Calculated properties

Task: estimate the PBEsol on HSE06 geometries result for W on Hf's site next to a vacancy of Hf in monoclinic HfO2 [P21/c] (charge -3, spin 1/2, about C1 symmetry, nucleus: W with 7 O at 1.81 to 2.31 Å, part of the defect and with the most spin).
Answer: spin density integrated over the atom's Voronoi cell 0.646 electrons